We ran LAK on r2SCAN geometries on an O atom (bonded to 3 In and 1 Ga at 1.83 to 2.55 Å) in amorphous In-Ga oxide (In:Ga = 3:1) (defect-free, quenched sample 7) (remark: such values missed their lab check; a learned potential made the glass) and found that its electric quadrupole coupling constant C_Q of the O-17 nucleus is 2.61 MHz.
When an O atom (bonded to 1 In and 2 Ga; to 2 In and 2 Ga without the defect; 1.53 Å from the defect) at interstitial H (charge -1; as a hydroxyl; nearest metals Ga at 2.3 Å, In at 2.3 Å, In at 2.6 Å, In at 2.9 Å and Ga at 2.9 Å) in amorphous mixed oxide of indium, gallium and zinc in the atomic proportions 3:2:1 is calculated with LAK on r2SCAN geometries (remark: such values missed their lab check; a learned potential made the glass; it may ionize in a larger cell; metals trap two of the electrons, and in HSE06 such forms are almost never as stable as charge +1), the electric quadrupole coupling constant C_Q of the O-17 nucleus is -4.41 MHz.
We ran LAK on r2SCAN geometries on an O atom (bonded to 4 In at 2.10 to 2.26 Å) in non-crystalline In-Zn oxide of metal composition In:Zn = 2:1 (quenched, defect-free, sample ID 3) (remark: such values missed their lab check; a learned potential made the glass) and found that its electric quadrupole coupling constant C_Q of the O-17 nucleus is -1.50 MHz.
When an O atom (bonded to 2 In and 2 Ga at 1.98 to 2.27 Å) in amorphous In-Ga oxide (In:Ga = 2:1) (defect-free, quenched sample 6) is calculated with r2SCAN with semicore states (remark: such values missed their lab check; a learned potential made the glass), the electric quadrupole coupling constant C_Q of the O-17 nucleus is 1.95 MHz.
We ran HSE06 on r2SCAN geometries on an O atom (bonded to 3 Ga; 2.66 Å from the defect) at an O vacancy holding two H (charge 0; as two H on metals; the missing O was bonded to 2 Ga and 1 Zn; nearest metals Ga at 1.7 Å, Ga at 1.9 Å, Zn at 2.0 Å, Ga at 3.0 Å and Ga at 3.2 Å) in non-crystalline Ga-Zn oxide of metal composition Ga:Zn = 5:1 (remark: such values missed their lab check; a learned potential made the glass) and found that its electric quadrupole coupling constant C_Q of the O-17 nucleus is 6.18 MHz.
When an O atom (bonded to 1 In and 2 Ga; 3.63 Å from the defect) at interstitial H (charge -1; as a hydroxyl; nearest metals Zn at 2.2 Å, In at 2.4 Å, In at 2.6 Å, In at 2.8 Å and Ga at 3.3 Å) in amorphous In-Ga-Zn oxide (In:Ga:Zn = 2:3:1) is calculated with LAK on r2SCAN geometries (remark: such values missed their lab check; a learned potential made the glass; metals trap two of the electrons, and in HSE06 such forms are almost never as stable as charge +1), the electric quadrupole coupling constant C_Q of the O-17 nucleus is 5.31 MHz.
When an O atom (bonded to 2 Ga and 1 Zn at 1.83 to 2.02 Å) in amorphous Ga-Zn oxide (Ga:Zn = 1:1) (defect-free, quenched sample 7) is calculated with r2SCAN with semicore states (remark: such values missed their lab check; a learned potential made the glass), the electric quadrupole coupling constant C_Q of the O-17 nucleus is 2.65 MHz.
We ran LAK on r2SCAN geometries on an O atom (bonded to 1 In and 2 Ga; 3.54 Å from the defect) at an O vacancy holding one H (charge +1; as H on metal; the missing O was bonded to 1 In and 2 Ga; nearest metals Ga at 1.7 Å, In at 2.0 Å, Ga at 2.6 Å, Ga at 3.3 Å and In at 3.4 Å) in non-crystalline In-Ga oxide of metal composition In:Ga = 1:2 (remark: such values missed their lab check; a learned potential made the glass) and found that its electric quadrupole coupling constant C_Q of the O-17 nucleus is 6.00 MHz.
We ran LAK on r2SCAN geometries on an O atom (bonded to 3 Ga; 3.05 Å from the defect) at an O vacancy holding one H (charge +1; as H on metal; the missing O was bonded to 3 Ga; nearest metals Ga at 1.8 Å, Ga at 1.9 Å, Ga at 2.8 Å, Ga at 3.5 Å and Ga at 3.7 Å) in non-crystalline Ga-Zn oxide of metal composition Ga:Zn = 2:1 (remark: such values missed their lab check; a learned potential made the glass; includes a lasting rearrangement of the glass; the sign means little, as η is near 1) and found that its electric quadrupole coupling constant C_Q of the O-17 nucleus is 4.87 MHz.
We ran r²SCAN on an O atom (bonded to 2 Ga and 2 Zn; 2.58 Å from the defect) at interstitial H (charge -1; as H on metal; nearest metals Zn at 1.6 Å, Zn at 1.7 Å, Ga at 2.7 Å, Zn at 3.0 Å and Ga at 3.5 Å) in non-crystalline Ga-Zn oxide of metal composition Ga:Zn = 1:2 (remark: such values missed their lab check; a learned potential made the glass; usually not the lowest form at this charge; includes a lasting rearrangement of the glass) and found that its electric quadrupole coupling constant C_Q of the O-17 nucleus is -2.11 MHz and its EFG asymmetry parameter η is 0.85.
When an O atom (neighbours Ga at 1.87 Å (which has 4 O), Zn at 1.94 Å (4 O), In at 2.13 Å (5 O); 2.86 Å from the defect) at an O vacancy (charge +2; the missing O was bonded to 1 In and 2 Zn; nearest metals Zn at 1.9 Å, Zn at 2.2 Å, Zn at 2.6 Å, In at 3.0 Å and In at 3.4 Å) in amorphous In-Ga-Zn oxide (In:Ga:Zn = 1:1:4) is calculated with r²SCAN (remark: such values missed their lab check; a learned potential made the glass), the electric quadrupole coupling constant C_Q of the O-17 nucleus is 4.08 MHz and the EFG asymmetry parameter η is 0.23.
When an O atom (bonded to 2 In, 1 Ga and 1 Zn; 3.04 Å from the defect) at interstitial H (charge -1; as H on metal; nearest metals Zn at 1.7 Å, In at 1.8 Å, In at 2.8 Å, In at 2.8 Å and Ga at 3.4 Å) in amorphous In-Ga-Zn oxide (In:Ga:Zn = 3:1:2) is calculated with HSE06 on r2SCAN geometries (remark: such values missed their lab check; a learned potential made the glass; usually not the lowest form at this charge), the electric quadrupole coupling constant C_Q of the O-17 nucleus is 1.54 MHz.
We ran r2SCAN with semicore states on an O atom (bonded to 2 In and 1 Ga at 1.82 to 2.20 Å) in amorphous In-Ga oxide (In:Ga = 1:5) (defect-free, quenched sample 7) (remark: such values missed their lab check; a learned potential made the glass) and found that its electric quadrupole coupling constant C_Q of the O-17 nucleus is -3.36 MHz.
When an O atom (bonded to 1 In and 3 Zn; 2.86 Å from the defect) at an O vacancy (charge +2; the missing O was bonded to 4 In; nearest metals In at 2.6 Å, In at 2.7 Å, In at 2.7 Å, In at 2.8 Å and Zn at 3.4 Å) in amorphous In-Zn oxide (In:Zn = 1:1) is calculated with LAK on r2SCAN geometries (remark: such values missed their lab check; a learned potential made the glass; includes a lasting rearrangement of the glass), the electric quadrupole coupling constant C_Q of the O-17 nucleus is -3.93 MHz.
We ran r²SCAN on an O atom (bonded to 1 In, 1 Ga and 1 Zn; 3.22 Å from the defect) at an O vacancy holding one H (charge -1; as H on metal; the missing O was bonded to 4 In; nearest metals In at 2.1 Å, In at 2.1 Å, In at 2.5 Å, In at 2.6 Å and In at 2.8 Å) in amorphous mixed oxide of indium, gallium and zinc in the atomic proportions 3:1:1 (remark: such values missed their lab check; a learned potential made the glass; it may ionize in a larger cell; metals trap two of the electrons, and in HSE06 such forms are almost never as stable as charge +1) and found that its electric quadrupole coupling constant C_Q of the O-17 nucleus is 4.52 MHz and its EFG asymmetry parameter η is 0.47.
We ran LAK on r2SCAN geometries on an O atom (bonded to 4 In; 2.98 Å from the defect) at an O vacancy with one H 2.3 Å away (charge -1; as H on metal; the missing O was bonded to 3 In; the metals nearest to the vacant site are In at 1.5 Å, In at 1.9 Å, In at 2.3 Å, In at 3.1 Å and In at 3.5 Å) in amorphous In-Ga-Zn oxide (In:Ga:Zn = 10:1:1) (remark: such values missed their lab check; a learned potential made the glass; it may ionize in a larger cell; metals trap two of the electrons, and in HSE06 such forms are almost never as stable as charge +1) and found that its electric quadrupole coupling constant C_Q of the O-17 nucleus is -0.84 MHz.
When an O atom (bonded to 2 Ga and 1 Zn at 1.81 to 1.91 Å) in amorphous mixed oxide of indium, gallium and zinc in the atomic proportions 1:4:1 (quenched, defect-free, sample ID 4) is calculated with LAK on r2SCAN geometries (remark: such values missed their lab check; a learned potential made the glass), the electric quadrupole coupling constant C_Q of the O-17 nucleus is 5.61 MHz.
When an O atom (bonded to 3 Ga at 1.81 to 2.19 Å) in Ga2O3 (amorphous) (quenched, defect-free, sample ID 6) is calculated with LAK on r2SCAN geometries (remark: such values missed their lab check; a learned potential made the glass), the electric quadrupole coupling constant C_Q of the O-17 nucleus is 5.31 MHz.
When an O atom (bonded to 4 In; 2.64 Å from the defect) at interstitial H (charge -1; as H on metal; nearest metals In at 1.8 Å, In at 2.3 Å, In at 2.5 Å, In at 3.1 Å and In at 3.1 Å) in non-crystalline In-Zn oxide of metal composition In:Zn = 5:1 is calculated with r²SCAN (remark: such values missed their lab check; a learned potential made the glass; usually not the lowest form at this charge; includes a lasting rearrangement of the glass; the sign means little, as η is near 1), the electric quadrupole coupling constant C_Q of the O-17 nucleus is 1.24 MHz and the EFG asymmetry parameter η is 0.90.
We ran HSE06 on r2SCAN geometries on an O atom (bonded to 1 Ga and 2 Zn; 2.91 Å from the defect) at an O vacancy holding two H (charge +2; as one H on metal and a hydroxyl; the missing O was bonded to 1 Ga and 3 Zn; nearest metals Ga at 1.8 Å, Zn at 1.9 Å, Zn at 2.5 Å, Ga at 3.2 Å and Zn at 3.2 Å) in non-crystalline Ga-Zn oxide of metal composition Ga:Zn = 1:5 (remark: such values missed their lab check; a learned potential made the glass) and found that its electric quadrupole coupling constant C_Q of the O-17 nucleus is 3.66 MHz.
We ran LAK on r2SCAN geometries on an O atom (bonded to 1 In and 2 Ga; 3.18 Å from the defect) at an O vacancy holding one H (charge -1; as H on metal; the missing O was bonded to 1 In and 3 Ga; nearest metals In at 1.5 Å, Ga at 1.7 Å, Ga at 2.1 Å, Ga at 2.7 Å and Ga at 3.0 Å) in non-crystalline In-Ga oxide of metal composition In:Ga = 1:1 (remark: such values missed their lab check; a learned potential made the glass; metals trap two of the electrons, and in HSE06 such forms are almost never as stable as charge +1; includes a lasting rearrangement of the glass) and found that its electric quadrupole coupling constant C_Q of the O-17 nucleus is 4.34 MHz.
We ran r²SCAN on an O atom (bonded to 2 In and 1 Zn; 3.76 Å from the defect) at an O vacancy holding two H (charge 0; as two H on metals; the missing O was bonded to 2 In and 2 Zn; nearest metals In at 2.1 Å, Zn at 2.2 Å, Zn at 2.4 Å, In at 2.8 Å and Zn at 3.0 Å) in amorphous In-Zn oxide (In:Zn = 1:2) (remark: such values missed their lab check; a learned potential made the glass; includes a lasting rearrangement of the glass) and found that its electric quadrupole coupling constant C_Q of the O-17 nucleus is 3.29 MHz and its EFG asymmetry parameter η is 0.77.